Computed values

When a nanosheet of TaGaOCl4 is calculated with DFT (PBEsol), the VBM depth below vacuum is 6.84 eV.

We ran DFT (r2SCAN) on a nanosheet of monoclinic ordered PtS0.5Se1.5 (Cm) (N = 2 layers) (remark: doubtful) and found that its VBM depth below vacuum is 5.63 eV.

When a (110) slab of orthorhombic CdHg2Se2Te (Cmc21) (slab thickness = 13.2 Å) is calculated with sX-LDA, the VBM depth below vacuum is 5.95 eV.

When a (001) slab of monoclinic LiMnF4 (P21/c) (slab thickness = 13.1 Å) is calculated with LDA+U, the VBM depth below vacuum is 7.69 eV.

We ran DFT (r2SCAN) on a (001) slab of orthorhombic BaHfSe3 (Cmcm) (slab thickness = 13.0 Å) and found that its VBM depth below vacuum is 4.70 eV.

We ran DFT (LDA) on a nanosheet of monoclinic ordered In0.25Ga0.75Se (Cm) (N = 2 layers) (remark: doubtful) and found that its VBM depth below vacuum is 5.85 eV.

We ran HSEsol on a (100) slab of SrZnAsF (thickness ≈ 8 Å, P substituted for the outermost As) and found that its VBM depth below vacuum is 4.02 eV.

We ran HISS on the (010) surface of SbGaS2Te (Cc) (13.9 Å film) and found that its VBM depth below vacuum is 5.86 eV.

When a (100) slab of tetragonal KNa2VSe4 (I-42m) (slab thickness = 3.7 Å) is calculated with DFT (PBEsol), the VBM depth below vacuum is 5.42 eV.

When a (010) slab of monoclinic CsH2N (P21/m) (slab thickness = 10.4 Å) is calculated with TASK, the VBM depth below vacuum is 2.80 eV.

We ran HSEsol on Te substituting for S (site 1 of 3) in a sheet of Hf2Pt2S3Se5 (1 in 9) and found that its VBM depth below vacuum is 6.14 eV.

When a (11-20) slab of trigonal SrBeSbH (P3m1) (slab thickness = 12.6 Å) is calculated with hybrid DFT (HSE06), the VBM depth below vacuum is 4.57 eV.